Simulation summary

- hydroxylated monoclinic HfO2(-111), with 2.3 terminal OH and 2.3 bridging OH per nm², reaction O-H* + SiI4 → O-SiI3* + HI (first ligand exchange), 1.31 nm² cell: transition-state theory on rev-vdW-DF2//r2SCAN+rVV10 (remark: r2SCAN+rVV10 missed its lab check on barriers; a higher saddle may lie on the way; the reference surface relaxed to a lower form; the saddle may be that of another motion; the surface rearranged as it relaxed) log₁₀(k / s⁻¹), barrier crossed from an intermediate, 100 °C 6.4, log₁₀(k / s⁻¹), barrier crossed from an intermediate, 200 °C 7.8, log₁₀(k / s⁻¹), barrier crossed from an intermediate, 300 °C 8.8, log₁₀(k / s⁻¹), barrier crossed from an intermediate, 400 °C 9.4
- TiSi2 (Fddd), randomly placed F atoms on Si sites, 11.9 per 100 lattice sites, or 18% of the Si sites: GGA-PBEsol (remark: the lattice partly rebuilt itself on relaxing) typical dNN(F–F) 2.48 Å, typical nearest-neighbor distance from F to Ti 2.01 Å, typical nearest-neighbor distance from F to Si 2.66 Å, typical dNN(Ti–Ti) 3.05 Å, typical nearest-neighbor distance from Ti to Si 2.54 Å, typical dNN(Si–Si) 2.47 Å
- bare wurtzite ZnO(10-10), ordered monolayer of the carboxylic acid C12H24O3 (R-COOH → RCOO* + H*, R = 11-hydroxyundecyl, H* on a surface anion), 2.98 molecules per nm², 1 per cell: BEEF-vdW on rev-vdW-DF2 geometries (remark: this kind of calculation missed its lab check; such changes were mostly too negative) WF shift vs. uncoated substrate (flat-band vacuum-level step) -0.61 eV
- Ba₄Ti₃O₁₀ (Ruddlesden-Popper), epitaxial (001) film at -2% misfit strain, I4/mmm symmetry, axes referred to the undistorted Ruddlesden-Popper cell, a ≤ b: DFT-LDA (remark: the same calculation in r2SCAN+rVV10 missed its lab check; functionals disagree on whether it's polar; the soft mode is very sensitive to the pseudopotentials; r2SCAN+rVV10 missed a lab check of how strain shifts anatase's soft mode) soft TO mode frequency for E ∥ a 129 cm-1, frequency of the soft mode polarized along b 129 cm-1, wavenumber of the soft transverse optical phonon polarised along c 116 cm-1, a-axis soft-mode contribution normalized to the a-axis ionic dielectric constant 0.65, soft-mode dielectric strength normalised to the sum over all polar phonons (E ∥ b) 0.65, c-axis soft-mode contribution normalized to the c-axis ionic dielectric constant 0.29
- reaction ZrBr4* + Si* → ZrBr3* + SiBr* on Si-terminated ZrSi2(021) (axes c < a < b): harmonic transition-state theory on optB88-vdW//rev-vdW-DF2 (remark: the same calculation in rev-vdW-DF2 missed its lab check on barriers; the saddle has no imaginary mode on a rigid slab) 200 °C forward rate constant per site at unit coverages, log10(k/s⁻¹) 9.3, 300 °C forward rate constant per site at unit coverages, log10(k/s⁻¹) 9.8, 400 °C forward rate constant per site at unit coverages, log10(k/s⁻¹) 10.2, log10 of the reverse rate constant in s⁻¹ at 300 °C, per site at unit coverages 7.2
- gas-phase dissociative ionization e⁻ + TiCp(OMe) → TiCp + OCH3⁺ (rearranged) + 2 e⁻: CCSD(T)//ωB97X-D3(BJ) (remark: not checked against measurements; a ground state's spin is unsure) thermochemical threshold Eth(0 K) 12.33 eV
- ScAl (Pm3̄m), Mn diffusion via vacancies, substitutional on the Al site, paired with V_Al: PBEsol on r2SCAN geometries (remark: the same calculation in r2SCAN missed its lab check; the whole cell distorts, so it may depend on the cell's size; an upper bound) Q at fixed vacancy concentration 2.76 eV
- InGaZnO₄ (amorphous, quench rate = 3 K/ps), Ga atom (bonded to 4 O; 3.26 Å from the defect) at interstitial H (charge -1; as a hydroxyl; nearest metals Ga at 2.4 Å, Ga at 2.4 Å, Zn at 2.6 Å, Ga at 3.2 Å and Ga at 3.3 Å): LAK on r2SCAN geometries (remark: such values missed their lab check; a learned potential made the glass; it may ionize in a larger cell; metals trap two of the electrons, and in HSE06 such forms are almost never as stable as charge +1) gallium-71 quadrupolar coupling C_Q -23.9 MHz